Relaxed structures from a DFT study of interstitial O at the Si core of the basal 90° Shockley partial in SiC (P63mc)

They can include metastable forms and reference structures, such as a clean host or a free molecule. Learned potentials proposed many of the starting structures, and made any amorphous part.

The defect in the dipole's cell (C448OSi448), relaxed in r2SCAN:
897
Lattice="19.5304 -20.1947 -1.4829 17.7455 20.1947 1.5496 0 0 12.3107" pbc="T T T"
C 7.015 -2.982 -0.085
Si 5.338 -2.255 -0.104
C 19.116 -17.969 -0.035
Si 20.912 -17.344 -0.036
C 15.695 -15.426 -0.015
C 20.99 -15.45 -0.011
Si 17.469 -14.801 -0.01
Si 22.781 -14.824 -0.004
C 17.501 -12.908 0.012
C 22.818 -12.918 0.022
Si 15.737 -12.28 0.014
Si 21.044 -12.284 0.021
Si 26.39 -12.31 0.046
C 10.427 -10.424 0.023
C 15.736 -10.4 0.033
C 21.053 -10.389 0.04
Si 13.962 -9.785 0.032
Si 19.273 -9.76 0.041
Si 24.621 -9.742 0.05
C 8.648 -7.957 0.005
Si 10.42 -7.362 0.037
C 31.823 -5.32 0.029
Si 6.937 -4.855 -0.033
Si 28.189 -4.566 0.044
C 33.757 -2.815 -0.008
C 28.183 -2.608 0.012
Si 31.992 -2.154 -0.025
C 26.4 -10.391 0.052
C 13.94 -7.906 0.051
C 19.249 -7.863 0.061
C 24.617 -7.825 0.065
C 29.976 -7.821 0.053
Si 15.694 -7.262 0.06
Si 21.021 -7.228 0.066
Si 26.401 -7.169 0.067
C 10.412 -5.512 0.061
C 15.641 -5.378 0.085
C 20.965 -5.336 0.088
C 26.386 -5.247 0.082
Si 12.138 -4.823 0.084
Si 17.388 -4.729 0.091
Si 22.734 -4.688 0.096
C 12.082 -2.938 0.132
C 17.27 -2.836 0.115
C 22.609 -2.793 0.126
Si 15.475 -2.22 0.125
Si 20.779 -2.184 0.12
Si 26.203 -2.049 0.133
C 20.546 -0.301 0.14
Si 18.746 0.324 0.13
Si 10.32 -2.41 0.156
C 15.244 -0.335 0.152
Si 13.419 0.278 0.198
Si 23.935 0.377 0.221
C 25.674 -0.207 0.32
C 9.896 -0.576 0.451
C 8.31 -0.56 1.1
C 29.703 -0.205 1.336
C 4.444 -2.877 1.447
Si 7.892 -2.393 1.441
Si 2.722 -2.215 1.45
C 2.941 -0.319 1.41
Si 4.766 0.293 1.363
Si 31.477 0.38 1.447
C 4.944 2.185 1.428
Si 6.781 2.769 1.438
Si 18.257 -17.333 1.506
C 23.661 -15.469 1.531
C 18.334 -15.441 1.526
Si 14.835 -14.782 1.527
Si 20.116 -14.811 1.531
C 14.857 -12.899 1.549
Si 7.768 -7.354 1.537
C 7.781 -5.498 1.52
C 31.021 -2.765 1.53
Si 34.686 -2.187 1.526
Si 29.23 -2.061 1.502
C 34.906 -0.293 1.494
Si 36.704 0.333 1.501
C 31.605 2.273 1.5
Si 33.377 2.882 1.512
Si 28.167 3.001 1.523
C 6.822 4.679 1.494
C 28.178 4.852 1.536
Si 29.947 5.441 1.538
Si 10.43 10.443 1.544
C 15.803 12.309 1.53
C 21.101 12.282 1.533
Si 17.587 12.931 1.527
Si 22.873 12.884 1.534
Si 12.247 12.974 1.529
C 17.651 14.823 1.505
C 22.911 14.761 1.51
Si 14.11 15.482 1.503
Si 19.441 15.451 1.5
C 19.565 17.348 1.468
Si 17.823 17.995 1.469
C 20.154 -12.912 1.555
C 25.49 -12.942 1.577
Si 13.09 -12.279 1.55
Si 18.385 -12.283 1.555
Si 23.715 -12.291 1.567
C 13.087 -10.412 1.567
C 18.389 -10.395 1.575
C 23.726 -10.385 1.584
Si 11.312 -9.813 1.565
Si 16.613 -9.768 1.576
Si 21.943 -9.752 1.583
Si 27.292 -9.742 1.595
C 11.301 -7.951 1.576
C 16.586 -7.878 1.596
C 21.928 -7.848 1.602
C 27.298 -7.813 1.602
Si 13.052 -7.303 1.592
Si 18.35 -7.244 1.603
Si 23.707 -7.205 1.607
Si 29.084 -7.167 1.592
C 13.017 -5.429 1.619
C 18.291 -5.356 1.625
C 23.663 -5.305 1.628
C 29.101 -5.236 1.582
Si 9.543 -4.921 1.601
Si 14.749 -4.755 1.629
Si 20.049 -4.713 1.632
Si 30.936 -4.663 1.564
Si 25.445 -4.638 1.631
C 10.507 2.085 1.648
C 21.226 2.232 1.649
C 26.424 2.388 1.629
Si 12.298 2.77 1.647
Si 17.687 2.838 1.641
Si 22.963 2.883 1.649
C 12.233 4.673 1.604
C 17.606 4.727 1.611
C 22.908 4.764 1.612
Si 8.627 5.29 1.561
Si 14.016 5.333 1.603
Si 19.37 5.367 1.607
Si 24.654 5.429 1.597
C 8.637 7.223 1.555
C 13.989 7.241 1.579
C 19.335 7.259 1.583
C 24.638 7.298 1.577
C 29.952 7.311 1.558
Si 12.203 7.867 1.57
Si 17.555 7.88 1.578
Si 22.865 7.893 1.579
Si 28.178 7.912 1.561
C 12.207 9.78 1.551
C 17.55 9.771 1.557
C 22.855 9.764 1.562
Si 15.776 10.407 1.551
Si 21.088 10.396 1.556
Si 26.397 10.374 1.565
C 9.559 -3.09 1.666
C 14.647 -2.862 1.661
C 19.924 -2.821 1.656
C 25.341 -2.74 1.671
Si 12.864 -2.263 1.681
Si 18.115 -2.202 1.656
Si 23.468 -2.152 1.673
C 17.901 -0.316 1.671
C 23.147 -0.28 1.745
Si 16.091 0.308 1.683
Si 21.37 0.339 1.695
C 15.926 2.202 1.65
C 12.57 -0.379 1.764
Si 10.701 0.184 1.891
Si 26.581 0.536 1.852
Si 7.495 0.206 2.747
Si 28.837 0.535 2.79
C 5.626 -0.361 2.873
C 19.115 -17.97 3.042
Si 20.911 -17.345 3.042
Si 6.937 -4.856 3.045
C 7.015 -2.982 2.993
Si 5.339 -2.255 2.973
C 32.275 -0.268 2.994
Si 2.086 0.321 2.958
Si 34.064 0.347 3.029
C 7.687 2.106 2.967
C 2.25 2.214 2.981
C 34.219 2.238 3.05
C 29.008 2.382 3.04
Si 4.063 2.828 2.976
Si 30.771 2.935 3.044
Si 5.933 5.336 3.034
C 14.984 14.839 3.046
C 20.294 14.806 3.044
Si 22.075 15.42 3.04
Si 16.787 15.464 3.04
C 16.91 17.361 3.014
C 15.692 -15.428 3.062
C 20.989 -15.45 3.066
Si 17.466 -14.803 3.068
Si 22.781 -14.825 3.073
C 17.501 -12.91 3.09
C 22.817 -12.919 3.1
Si 15.736 -12.28 3.091
Si 21.044 -12.285 3.098
Si 26.39 -12.31 3.124
C 10.427 -10.423 3.101
C 15.735 -10.401 3.11
C 21.053 -10.389 3.118
C 26.4 -10.392 3.13
Si 13.962 -9.785 3.111
Si 19.272 -9.76 3.118
Si 24.62 -9.743 3.127
C 8.648 -7.957 3.083
C 13.939 -7.906 3.129
C 19.249 -7.864 3.138
C 24.616 -7.826 3.143
C 29.976 -7.823 3.132
Si 10.42 -7.362 3.115
Si 15.694 -7.262 3.138
Si 21.021 -7.23 3.144
Si 26.401 -7.172 3.144
C 10.412 -5.512 3.139
C 31.821 -5.317 3.108
Si 28.184 -4.572 3.115
C 33.752 -2.814 3.071
C 28.176 -2.595 3.081
Si 31.985 -2.154 3.058
Si 9.543 2.694 3.139
C 9.527 4.628 3.118
C 14.929 4.711 3.148
C 25.54 4.826 3.134
C 30.812 4.809 3.071
Si 11.318 5.299 3.133
Si 16.702 5.355 3.144
Si 22.02 5.384 3.146
Si 27.298 5.456 3.088
C 11.31 7.223 3.111
C 16.667 7.253 3.12
C 21.99 7.268 3.122
C 27.293 7.317 3.098
Si 9.531 7.869 3.095
Si 14.882 7.874 3.114
Si 20.215 7.884 3.118
Si 25.518 7.907 3.112
C 9.537 9.793 3.084
C 14.882 9.773 3.093
C 20.206 9.767 3.098
C 25.51 9.768 3.105
Si 13.105 10.418 3.088
Si 18.437 10.403 3.092
Si 23.737 10.383 3.098
C 13.13 12.328 3.071
C 18.46 12.299 3.07
C 23.74 12.256 3.079
Si 14.924 12.944 3.066
Si 20.236 12.917 3.068
C 15.641 -5.379 3.163
C 20.964 -5.339 3.166
C 26.385 -5.25 3.159
Si 12.138 -4.823 3.162
Si 17.387 -4.73 3.168
Si 22.733 -4.692 3.174
C 12.082 -2.938 3.21
C 17.269 -2.837 3.193
C 22.607 -2.8 3.206
Si 10.32 -2.41 3.233
Si 15.474 -2.221 3.202
Si 20.778 -2.187 3.199
Si 26.22 -2.07 3.207
C 15.242 -0.335 3.23
C 20.54 -0.305 3.225
Si 18.743 0.323 3.211
C 13.237 2.17 3.199
C 18.589 2.216 3.184
C 23.856 2.262 3.187
Si 15.009 2.819 3.184
Si 20.339 2.854 3.182
Si 25.564 2.965 3.171
C 20.265 4.739 3.151
Si 13.418 0.277 3.276
Si 24.023 0.371 3.272
C 25.827 -0.214 3.37
C 9.896 -0.576 3.529
C 8.31 -0.56 4.178
C 29.627 -0.195 4.378
Si 4.768 0.293 4.44
C 4.444 -2.878 4.524
Si 7.892 -2.393 4.519
Si 2.723 -2.215 4.527
C 2.944 -0.319 4.487
Si 31.423 0.383 4.503
C 4.945 2.184 4.506
Si 6.781 2.769 4.515
C 19.565 17.348 4.546
Si 17.823 17.995 4.547
C 18.023 19.891 4.521
Si 18.254 -17.333 4.583
C 23.662 -15.469 4.608
C 18.333 -15.442 4.604
Si 14.834 -14.781 4.605
Si 20.115 -14.811 4.609
C 14.857 -12.899 4.627
C 20.153 -12.912 4.632
Si 13.09 -12.279 4.628
Si 18.384 -12.284 4.633
Si 23.715 -12.292 4.645
C 13.087 -10.412 4.645
Si 11.312 -9.814 4.643
Si 7.768 -7.354 4.615
C 7.781 -5.498 4.598
Si 30.93 -4.658 4.642
C 31.008 -2.758 4.608
Si 34.684 -2.187 4.603
Si 29.214 -2.05 4.58
C 34.903 -0.293 4.569
Si 36.702 0.332 4.578
C 31.592 2.271 4.576
Si 33.367 2.879 4.589
Si 28.165 3.012 4.602
C 6.822 4.679 4.571
C 28.177 4.861 4.617
Si 8.627 5.29 4.638
Si 29.947 5.443 4.616
C 8.637 7.223 4.633
C 29.953 7.313 4.636
Si 12.203 7.867 4.648
Si 28.178 7.913 4.639
C 12.207 9.78 4.629
C 17.549 9.771 4.634
C 22.856 9.764 4.64
Si 10.43 10.442 4.623
Si 15.776 10.408 4.629
Si 21.088 10.396 4.633
Si 26.397 10.375 4.643
C 15.803 12.309 4.608
C 21.101 12.282 4.611
Si 17.587 12.931 4.605
Si 22.873 12.884 4.612
Si 12.246 12.975 4.608
C 17.651 14.823 4.583
C 22.912 14.761 4.588
Si 14.108 15.483 4.581
Si 19.441 15.45 4.578
C 25.49 -12.942 4.655
C 18.388 -10.395 4.653
C 23.726 -10.386 4.661
Si 16.612 -9.768 4.654
Si 21.943 -9.753 4.661
Si 27.292 -9.742 4.672
C 11.301 -7.952 4.654
C 16.586 -7.878 4.674
C 21.928 -7.849 4.68
C 27.297 -7.814 4.68
Si 13.052 -7.303 4.67
Si 18.349 -7.245 4.68
Si 23.707 -7.207 4.685
Si 29.082 -7.166 4.669
C 13.017 -5.429 4.697
C 18.29 -5.357 4.703
C 23.664 -5.308 4.705
C 29.096 -5.231 4.657
Si 9.543 -4.921 4.679
Si 14.749 -4.756 4.707
Si 20.048 -4.715 4.709
Si 25.445 -4.641 4.708
C 9.559 -3.09 4.744
C 14.647 -2.862 4.739
C 19.921 -2.824 4.733
C 25.346 -2.742 4.744
Si 18.113 -2.203 4.733
Si 23.477 -2.156 4.745
C 17.895 -0.318 4.748
C 10.506 2.085 4.726
C 15.925 2.202 4.728
C 21.236 2.231 4.722
C 26.426 2.386 4.713
Si 12.298 2.77 4.725
Si 17.686 2.839 4.717
Si 22.976 2.877 4.721
C 12.233 4.673 4.682
C 17.605 4.727 4.688
C 22.913 4.761 4.687
Si 14.015 5.333 4.681
Si 19.369 5.367 4.684
Si 24.658 5.427 4.672
C 13.989 7.241 4.656
C 19.334 7.259 4.66
C 24.64 7.297 4.654
Si 17.554 7.881 4.656
Si 22.866 7.893 4.656
Si 12.864 -2.263 4.759
C 12.57 -0.379 4.842
C 23.2 -0.278 4.796
Si 16.089 0.308 4.76
Si 21.396 0.339 4.758
Si 10.701 0.184 4.969
Si 26.616 0.541 4.956
Si 7.495 0.206 5.824
Si 28.836 0.543 5.884
C 5.626 -0.361 5.951
Si 2.088 0.321 6.033
C 7.687 2.106 6.045
C 19.118 -17.97 6.117
Si 20.912 -17.344 6.118
C 15.692 -15.427 6.141
C 20.99 -15.45 6.143
Si 17.467 -14.803 6.146
Si 6.937 -4.856 6.122
C 7.015 -2.982 6.071
C 33.747 -2.811 6.148
Si 5.339 -2.255 6.051
Si 31.978 -2.15 6.133
C 32.252 -0.264 6.052
Si 34.053 0.347 6.097
C 2.252 2.214 6.057
C 34.215 2.238 6.125
C 29.008 2.389 6.12
Si 4.063 2.828 6.053
Si 30.769 2.937 6.123
C 30.812 4.81 6.15
Si 5.933 5.336 6.112
C 13.129 12.33 6.149
C 18.46 12.298 6.147
Si 14.923 12.944 6.144
Si 20.237 12.917 6.145
C 14.983 14.84 6.124
C 20.294 14.805 6.121
Si 22.075 15.42 6.118
Si 16.786 15.464 6.118
C 16.908 17.361 6.092
Si 22.781 -14.824 6.151
C 17.501 -12.909 6.168
C 22.818 -12.919 6.178
Si 15.736 -12.28 6.169
Si 21.044 -12.285 6.176
Si 26.39 -12.31 6.201
C 10.427 -10.424 6.179
C 15.735 -10.401 6.188
C 21.053 -10.389 6.195
C 26.4 -10.392 6.208
Si 13.961 -9.785 6.189
Si 19.272 -9.76 6.196
Si 24.62 -9.743 6.205
C 8.648 -7.957 6.16
C 13.939 -7.906 6.207
C 19.249 -7.864 6.216
C 24.616 -7.826 6.221
C 29.975 -7.819 6.209
Si 10.42 -7.362 6.193
Si 15.694 -7.263 6.216
Si 21.021 -7.23 6.222
Si 26.4 -7.172 6.222
C 10.412 -5.512 6.217
C 15.641 -5.379 6.241
C 20.964 -5.339 6.243
C 26.384 -5.251 6.237
C 31.818 -5.314 6.184
Si 12.138 -4.823 6.24
Si 17.387 -4.73 6.246
Si 22.733 -4.693 6.249
Si 28.182 -4.569 6.195
C 28.171 -2.596 6.16
Si 9.543 2.694 6.216
C 9.527 4.628 6.196
C 14.929 4.711 6.226
C 20.265 4.739 6.226
C 25.54 4.827 6.212
Si 11.318 5.299 6.211
Si 16.702 5.355 6.222
Si 22.021 5.383 6.22
Si 27.297 5.457 6.168
C 11.309 7.222 6.188
C 16.667 7.253 6.198
C 21.991 7.268 6.198
C 27.293 7.318 6.177
Si 9.531 7.869 6.173
Si 14.882 7.874 6.192
Si 20.215 7.884 6.195
Si 25.517 7.908 6.189
C 9.537 9.793 6.162
C 14.881 9.773 6.171
C 20.206 9.767 6.175
C 25.51 9.768 6.183
Si 13.105 10.418 6.165
Si 18.438 10.403 6.169
Si 23.737 10.383 6.176
C 23.74 12.256 6.156
C 12.082 -2.938 6.288
C 17.268 -2.838 6.271
C 22.608 -2.8 6.276
Si 10.32 -2.41 6.311
Si 15.474 -2.221 6.28
Si 20.779 -2.188 6.272
Si 26.22 -2.072 6.286
C 15.241 -0.336 6.308
C 20.546 -0.305 6.285
Si 18.746 0.322 6.28
Si 24.028 0.37 6.345
C 13.237 2.17 6.277
C 18.59 2.216 6.258
C 23.856 2.261 6.266
Si 15.009 2.819 6.261
Si 20.34 2.853 6.253
Si 25.564 2.965 6.251
Si 13.418 0.277 6.354
C 25.829 -0.218 6.453
C 9.896 -0.576 6.607
C 8.31 -0.56 7.256
C 29.633 -0.191 7.46
Si 4.767 0.293 7.518
C 4.444 -2.878 7.602
Si 7.892 -2.393 7.597
Si 2.722 -2.215 7.604
C 2.943 -0.319 7.565
C 34.915 -0.294 7.63
Si 36.708 0.332 7.648
Si 31.432 0.383 7.579
C 4.944 2.185 7.583
Si 6.781 2.769 7.593
C 6.822 4.679 7.649
C 19.566 17.347 7.623
Si 17.824 17.994 7.624
C 18.029 19.89 7.594
Si 18.261 -17.331 7.658
C 23.662 -15.469 7.686
C 18.336 -15.44 7.681
Si 14.835 -14.782 7.683
Si 20.117 -14.81 7.686
C 14.856 -12.899 7.705
C 20.154 -12.911 7.71
C 25.49 -12.942 7.733
Si 13.089 -12.281 7.707
Si 18.385 -12.283 7.71
Si 23.715 -12.291 7.723
C 13.086 -10.414 7.724
C 18.389 -10.394 7.73
C 23.727 -10.385 7.739
Si 11.312 -9.814 7.721
Si 16.613 -9.768 7.731
Si 21.943 -9.752 7.739
C 11.301 -7.952 7.732
Si 7.768 -7.354 7.693
Si 13.052 -7.303 7.748
Si 29.082 -7.162 7.748
C 7.781 -5.498 7.676
C 29.096 -5.225 7.737
Si 30.931 -4.655 7.721
C 31.009 -2.754 7.687
Si 34.687 -2.187 7.678
Si 29.215 -2.044 7.659
C 31.594 2.272 7.654
Si 33.369 2.879 7.666
Si 28.165 3.008 7.684
C 28.176 4.857 7.698
Si 8.627 5.29 7.716
Si 24.654 5.43 7.747
Si 29.947 5.442 7.694
C 8.637 7.223 7.711
C 13.989 7.241 7.734
C 19.335 7.259 7.737
C 24.638 7.299 7.731
C 29.952 7.311 7.714
Si 12.202 7.867 7.725
Si 17.555 7.88 7.733
Si 22.865 7.893 7.733
Si 28.178 7.912 7.719
C 12.206 9.781 7.706
C 17.55 9.771 7.712
C 22.855 9.765 7.717
Si 10.43 10.443 7.7
Si 15.776 10.408 7.706
Si 21.088 10.396 7.711
Si 26.397 10.374 7.721
C 15.803 12.309 7.685
C 21.101 12.282 7.689
Si 17.588 12.93 7.682
Si 22.873 12.884 7.69
Si 12.245 12.977 7.685
C 17.651 14.823 7.66
C 22.912 14.761 7.666
Si 14.107 15.485 7.659
Si 19.442 15.45 7.655
Si 27.292 -9.741 7.751
C 16.587 -7.878 7.752
C 21.928 -7.848 7.757
C 27.298 -7.811 7.758
Si 18.35 -7.244 7.758
Si 23.706 -7.206 7.763
C 13.017 -5.429 7.775
C 18.291 -5.357 7.781
C 23.663 -5.307 7.783
Si 9.543 -4.921 7.757
Si 14.749 -4.756 7.784
Si 20.049 -4.714 7.786
Si 25.444 -4.641 7.786
C 9.559 -3.09 7.821
C 14.647 -2.862 7.817
C 19.924 -2.821 7.809
C 25.341 -2.744 7.819
Si 12.864 -2.263 7.837
Si 18.115 -2.202 7.81
Si 23.469 -2.156 7.818
C 17.901 -0.317 7.822
C 23.164 -0.281 7.848
Si 16.091 0.308 7.836
Si 21.379 0.339 7.823
C 10.506 2.085 7.803
C 15.926 2.202 7.804
C 21.229 2.231 7.796
C 26.426 2.384 7.795
Si 12.298 2.77 7.803
Si 17.687 2.838 7.793
Si 22.966 2.882 7.792
C 12.233 4.673 7.76
C 17.606 4.727 7.765
C 22.909 4.764 7.761
Si 14.015 5.333 7.759
Si 19.37 5.367 7.761
C 12.57 -0.379 7.92
Si 10.701 0.184 8.047
Si 26.608 0.539 8.048
Si 7.495 0.206 8.902
C 5.626 -0.36 9.029
Si 28.868 0.526 8.988
C 7.015 -2.982 9.148
Si 5.338 -2.255 9.129
C 32.311 -0.268 9.103
Si 2.086 0.321 9.112
C 7.687 2.106 9.123
C 2.251 2.214 9.135
Si 4.063 2.828 9.13
C 19.117 -17.969 9.196
Si 20.912 -17.344 9.196
C 15.7 -15.422 9.217
C 20.99 -15.449 9.221
Si 17.471 -14.799 9.223
Si 22.781 -14.824 9.229
C 17.502 -12.907 9.245
Si 15.737 -12.28 9.246
C 8.648 -7.957 9.238
Si 6.937 -4.856 9.2
C 33.757 -2.816 9.223
C 28.173 -2.571 9.245
Si 31.992 -2.15 9.209
Si 34.084 0.347 9.161
C 34.226 2.24 9.198
C 29.01 2.378 9.201
Si 30.774 2.933 9.202
C 30.812 4.807 9.228
Si 5.933 5.336 9.189
Si 27.295 5.451 9.248
C 9.537 9.793 9.239
C 14.882 9.773 9.249
Si 13.105 10.418 9.242
Si 18.437 10.403 9.247
C 13.13 12.329 9.225
C 18.46 12.298 9.225
C 23.74 12.255 9.234
Si 14.924 12.944 9.221
Si 20.236 12.917 9.223
C 14.984 14.839 9.2
C 20.294 14.805 9.199
Si 22.075 15.42 9.196
Si 16.787 15.463 9.195
C 16.91 17.36 9.168
C 22.818 -12.918 9.255
Si 21.044 -12.284 9.254
Si 26.39 -12.31 9.279
C 10.427 -10.424 9.257
C 15.736 -10.4 9.266
C 21.053 -10.389 9.273
C 26.4 -10.391 9.286
Si 13.962 -9.785 9.266
Si 19.273 -9.76 9.274
Si 24.621 -9.742 9.283
C 13.94 -7.906 9.284
C 19.249 -7.863 9.294
C 24.617 -7.824 9.298
C 29.975 -7.82 9.286
Si 10.42 -7.362 9.27
Si 15.694 -7.262 9.293
Si 21.021 -7.229 9.299
Si 26.402 -7.168 9.301
C 10.412 -5.512 9.294
C 15.641 -5.378 9.319
C 20.965 -5.337 9.321
C 31.822 -5.318 9.26
C 26.386 -5.244 9.316
Si 12.138 -4.823 9.318
Si 17.388 -4.729 9.324
Si 22.734 -4.689 9.328
Si 28.184 -4.558 9.277
C 17.27 -2.836 9.348
Si 20.779 -2.185 9.35
C 18.588 2.216 9.336
C 23.836 2.268 9.337
Si 9.543 2.694 9.294
Si 15.01 2.819 9.338
Si 20.338 2.854 9.331
Si 25.546 2.975 9.319
C 9.527 4.628 9.274
C 14.929 4.711 9.304
C 20.265 4.739 9.304
C 25.533 4.831 9.287
Si 11.318 5.299 9.288
Si 16.702 5.354 9.299
Si 22.02 5.384 9.297
C 11.309 7.223 9.266
C 16.668 7.253 9.275
C 21.99 7.268 9.275
C 27.292 7.313 9.257
Si 9.53 7.87 9.25
Si 14.882 7.874 9.27
Si 20.215 7.884 9.273
Si 25.517 7.906 9.267
C 20.206 9.767 9.253
C 25.51 9.767 9.261
Si 23.737 10.382 9.253
C 12.082 -2.937 9.366
C 22.609 -2.795 9.356
Si 10.32 -2.41 9.389
Si 15.475 -2.22 9.358
Si 26.2 -2.066 9.363
C 15.243 -0.335 9.385
C 20.546 -0.302 9.364
Si 13.419 0.278 9.431
Si 18.746 0.323 9.359
Si 23.955 0.374 9.389
C 13.238 2.17 9.354
C 25.718 -0.218 9.479
C 9.896 -0.576 9.685
C 8.31 -0.56 10.333
C 29.805 -0.193 10.507
C 2.941 -0.318 10.643
Si 4.766 0.293 10.596
Si 31.529 0.387 10.631
Si 18.261 -17.332 10.739
C 4.444 -2.877 10.68
Si 7.892 -2.393 10.674
Si 2.722 -2.215 10.682
Si 29.244 -2.029 10.742
C 34.907 -0.292 10.718
Si 36.705 0.333 10.731
C 4.944 2.185 10.661
C 31.62 2.279 10.727
Si 6.781 2.769 10.671
Si 33.386 2.887 10.741
C 6.822 4.679 10.727
C 17.651 14.823 10.738
C 22.912 14.761 10.744
Si 14.11 15.483 10.736
Si 19.441 15.45 10.733
C 19.565 17.348 10.701
Si 17.823 17.994 10.701
C 18.024 19.891 10.673
C 23.662 -15.469 10.764
C 18.336 -15.44 10.759
Si 14.838 -14.78 10.759
Si 20.117 -14.81 10.764
C 14.857 -12.898 10.782
C 20.154 -12.911 10.788
C 25.49 -12.941 10.81
Si 13.089 -12.281 10.783
Si 18.386 -12.282 10.788
Si 23.715 -12.291 10.8
C 13.086 -10.414 10.8
C 18.389 -10.394 10.808
C 23.727 -10.385 10.817
Si 11.312 -9.814 10.798
Si 16.613 -9.767 10.809
Si 21.943 -9.751 10.816
Si 27.292 -9.74 10.828
C 11.301 -7.951 10.809
C 16.587 -7.878 10.829
C 21.928 -7.847 10.835
C 27.298 -7.811 10.835
Si 7.768 -7.354 10.771
Si 13.052 -7.303 10.825
Si 18.35 -7.243 10.836
Si 23.707 -7.203 10.841
Si 29.083 -7.163 10.824
C 7.781 -5.498 10.754
C 29.1 -5.229 10.813
Si 9.543 -4.921 10.834
Si 30.937 -4.661 10.798
C 31.026 -2.768 10.762
Si 34.687 -2.187 10.756
Si 28.153 2.974 10.758
C 12.233 4.673 10.837
C 17.606 4.727 10.844
C 22.907 4.764 10.841
C 28.168 4.833 10.778
Si 8.627 5.29 10.794
Si 14.016 5.333 10.836
Si 19.37 5.366 10.839
Si 24.652 5.429 10.827
Si 29.941 5.433 10.771
C 8.637 7.223 10.788
C 13.989 7.241 10.812
C 19.335 7.258 10.816
C 24.638 7.298 10.81
C 29.949 7.305 10.792
Si 12.202 7.867 10.803
Si 17.555 7.88 10.811
Si 22.864 7.893 10.811
Si 28.176 7.912 10.796
C 12.206 9.78 10.784
C 17.55 9.771 10.79
C 22.855 9.764 10.795
Si 10.43 10.443 10.777
Si 15.776 10.407 10.784
Si 21.088 10.396 10.789
Si 26.396 10.374 10.798
C 15.803 12.309 10.763
C 21.101 12.282 10.766
Si 17.587 12.93 10.76
Si 22.873 12.884 10.768
Si 12.246 12.976 10.761
C 13.017 -5.429 10.852
C 18.291 -5.356 10.858
C 23.664 -5.303 10.861
Si 14.749 -4.755 10.862
Si 20.049 -4.712 10.864
Si 25.446 -4.636 10.866
C 9.558 -3.09 10.899
C 14.647 -2.862 10.894
C 19.925 -2.819 10.888
C 25.339 -2.735 10.901
Si 12.864 -2.263 10.914
Si 18.116 -2.201 10.888
Si 23.467 -2.147 10.901
C 17.902 -0.316 10.901
C 23.163 -0.27 10.944
Si 16.092 0.308 10.915
Si 21.375 0.341 10.91
C 10.507 2.085 10.881
C 15.926 2.202 10.882
C 21.224 2.232 10.876
C 26.392 2.377 10.864
Si 12.298 2.77 10.88
Si 17.687 2.838 10.872
Si 22.959 2.883 10.875
C 12.571 -0.379 10.997
Si 10.701 0.184 11.124
Si 26.29 0.547 11.053
O 27.719 -0.011 11.472
Si 7.495 0.206 11.98
C 5.625 -0.36 12.107
Si 29.115 0.532 12.061
C 32.289 -0.264 12.218
Si 2.085 0.321 12.19
C 7.687 2.106 12.2
C 2.25 2.214 12.214
Si 4.063 2.828 12.208
C 16.911 17.361 12.246
Si 34.074 0.347 12.258
C 34.225 2.24 12.281
C 29.027 2.362 12.275
Si 30.79 2.942 12.275
C 30.816 4.809 12.304
Si 5.933 5.336 12.267
Si 27.293 5.452 12.323
C 11.309 7.223 12.344
C 27.291 7.314 12.332
Si 9.531 7.87 12.328
Si 14.882 7.874 12.347
Si 25.516 7.906 12.345
C 9.537 9.793 12.317
C 14.882 9.773 12.326
C 20.206 9.767 12.331
C 25.51 9.767 12.338
Si 13.105 10.418 12.32
Si 18.437 10.403 12.325
Si 23.737 10.382 12.331
C 13.13 12.329 12.303
C 18.46 12.298 12.303
C 23.74 12.256 12.312
Si 14.924 12.943 12.299
Si 20.236 12.917 12.301
C 14.984 14.838 12.278
C 20.294 14.806 12.277
Si 22.074 15.42 12.273
Si 16.787 15.463 12.273
C 13.238 2.17 12.432
C 18.588 2.216 12.416
C 23.829 2.269 12.425
Si 9.543 2.694 12.372
Si 15.01 2.819 12.416
Si 20.338 2.854 12.413
Si 25.543 2.97 12.411
C 9.527 4.628 12.351
C 14.929 4.711 12.381
C 20.265 4.739 12.384
C 25.532 4.828 12.368
Si 11.318 5.299 12.366
Si 16.703 5.354 12.377
Si 22.02 5.384 12.378
C 16.668 7.253 12.353
C 21.99 7.268 12.354
Si 20.215 7.884 12.351
C 18.023 19.891 13.753
